Calculated properties

compound, symmetry, system, theory, remark, result
TlCr5Se8, C2/m, "neutral Se vacancy (site 4 of 4), 28-atom cell", LDA, -, net spin moment of the cell 32 μB; largest spin moment on one atom 3.835 μB
Ba4Pd5Rh3Cd4, Cm, -, GGA-PBEsol, -, volume 24.6 Å³ per atom
PtAgCu3, I4mm, "neutral Cu vacancy (next to 9 Cu and 4 Pt), 45-atom cell, from the pure elements", r2SCAN+D3(BJ), -, defect formation energy 1.20 eV
tetragonal calcium lanthanum silicide (CaLa2Si2), P4/mbm, "Zn substituting for Si (Zn_Si), site fraction 1/12", GGA-PBEsol, -, substitution energy 1.38 eV
tetragonal Cu2AgPSe4, I-42m, -, HSE06, -, calculated band gap 1.29 eV
Hf2CuGe2, C2/m, "(001) surface, 8.6 Å film", LDA, -, work function 4.14 eV
orthorhombic mercury zinc sulfide (Hg2ZnS3), Cmc21, -, rMS-RPBEl, doubtful: it includes the strain energy of another functional's geometry, energy of formation -0.26 eV per atom
orthorhombic intermetallic Mo2W2Pd7Pt, Pmm2, -, PET-OMat-S (machine-learned potential), -, shear modulus (Hill average) 94.84 GPa; Young's modulus (Hill average) 248.5 GPa; highest zone-centre vibration of the computed cell 211.9 cm⁻¹; energy of mixing from MoWPt4 and MoWPd4 in the Pmmn structure -6.288 meV/atom; Poisson's ratio (Hill average) 0.310; longitudinal speed of sound in a polycrystal 5.019 km/s
orthorhombic Zn3MgSe3Te, Amm2, "neutral Mg-on-Zn antisite (Mg_Zn) (next to 2 Se and 2 Te), 32-atom cell, μi = μi(pure element)", GGA-PBEsol, -, defect formation energy -0.80 eV
hexagonal scandium niobium boride (ScNb2B6), P6/mmm, "(10-10) surface plane, 18.6 Å thick", GGA-PBEsol, -, surface energy 3.89 J/m²
defect chalcopyrite mercury thiogallate, -, "neutral H in an interstitial position (H_i), 35-atom cell, μi = μi(pure element)", GGA-PBEsol, -, defect formation energy 1.33 eV
orthorhombic intermetallic Ti2RuPt5, Pbam, "neutral Ru-on-Pt antisite (Ru_Pt) (site 3 of 3), 32-atom cell, μi = μi(pure element)", SCAN, doubtful: it includes the strain energy of another functional's geometry, defect formation energy 0.66 eV
tetragonal intermetallic MnFeAl, I4mm, "(110) surface plane, 9.4 Å thick", GGA-PBEsol, doubtful, net moment 0.33 μB per atom
tetragonal strontium ruthenium phosphide (SrRu2P2), I4/mmm, "neutral B in an interstitial position (B_i), calculated in a cell of 25 atoms", GGA-PBEsol, -, density of states within about 0.4 eV of the Fermi level 0.351 states/eV per atom
double perovskite RuLa2NaO6, -, -, MS0, not the ground state, calculated widest gap near the Fermi level 1.153 eV; calculated gap between filled and empty levels 1.153 eV
hexagonal lutetium oxyselenide (Lu2O2Se), P63/mmc, "neutral Lu interstitial (Lu_i), calculated in a cell of 30 atoms", GGA-PBEsol, "doubtful: the moment doesn't fit the electron count, so bands are partly filled on this k-mesh", net spin moment of the cell 0.633 μB; largest spin moment on one atom 0.016 μB
tetragonal intermetallic TiNi4, I4/m, -, HSE12s, -, calculated band gap 0.00 eV
orthorhombic ZrAg3KSe2S2, Cmm2, -, MS-PBEl, -, mean electron mass 0.30 electron masses
Au4ZnGe, Fddd, -, GGA-PBEsol, -, energy of formation -0.01 eV per atom
monoclinic VBa2SeS3, P21, -, r²SCAN, -, mean distance from S to its nearest neighbour 2.206 Å; mean distance from Se to its nearest neighbour 2.331 Å
monoclinic titanium gallium germanide (Ti4GaGe7), C2, "neutral Ge vacancy (V_Ge) (site 2 of 5), calculated in a cell of 48 atoms", GGA-PBEsol, -, density of states within about 0.4 eV of the Fermi level 0.391 states/eV per atom
cubic SiN2, Pa-3, -, DSH, -, calculated widest gap near the Fermi level 7.502 eV; calculated gap between filled and empty levels 7.502 eV
tetragonal intermetallic CaY2Ru, P4/mmm, "(110) surface plane, 12.0 Å thick", GGA-PBEsol, -, work function 3.14 eV
WC-type tantalum nitride, -, -, optB88-vdW, -, density of states within about 0.4 eV of the Fermi level 0.052 states/eV per atom